- ordered ZnS0.8Te0.2 (No. 82): OFR2 effective mass of electrons 0.16 m_e
- TiSi3C4 (No. 38): GLLB-SC (remark: doubtful) effective mass of electrons 0.60 m_e
- GaAl2In2Sb4As (No. 44): r2SCAN+D3(BJ)-ATM+SOC effective mass of electrons 0.05 m_e
- PbB2GeO6 (No. 148): vdW-DF2 effective mass of electrons 0.52 m_e